DFT results

When neutral B on the N site in cubic B3 N6 Na1 Sr4 in Im-3m, #229 (28-atom host supercell) is calculated with HSE, the calculated maximum gap around the Fermi energy is 1.740 eV, the calculated HOMO-LUMO gap is 1.740 eV, the total spin magnetic moment of the cell is 2 μB and the largest on-site spin moment is 0.489 μB.
When GeBi2Se4 in R-3m is calculated with rVV10, the directionally averaged hole effective mass (harmonic mean) is 0.159 m0.
We ran HISS on monoclinic Fe3 Si4 in C2/m, #12 and found that its magnetic moment per atom is 0.94 μ_B/atom.
We ran TM on As substituting for Sn in Ta3Sn in Pm-3n (1 in 8) (remark: doubtful: it includes the strain energy of another functional's geometry) and found that its energy of substitution is -0.30 eV.
When Al substituting for Co in CoV in Pm-3m (1 in 16) is calculated with GGA-PBEsol, the electronic DOS in a window of about ±0.4 eV centered on the Fermi energy is 1.238 states/eV per atom, the spin polarization P close to the Fermi level is 36.06 %, the total spin magnetic moment of the cell is 28.46 μB and the largest on-site spin moment is 1.284 μB.
When Si substituting for P in KInP2S7 in C2 (1 in 6) is calculated with GGA-PBEsol, the energy of substitution is -0.19 eV.
When Ga substituting for Si in Cu2MnSiSe4 in Pmn21 (1 in 4) is calculated with r2SCAN+rVV10, the energy of substitution is -0.39 eV.
We ran r²SCAN on tetragonal Ga1 Ir1 Zr4(100) in I422, #97 (d_slab = 9.9 Å) and found that its surface energy γ is 2.05 J m⁻².